Simulation summary

compound; space group; method; remark; average electron effective mass [m_0]
Al2PAs; R3m; DFT (PBE); -; 0.32
AsBiSe2Te; R3m; r²SCAN+D3(BJ); doubtful; 0.14